At the PET-OMat-S (machine-learned potential) level, FePd3PtNi3 intermetallic in P-4m2, tetragonal shows an E_f of -0.05 eV per atom.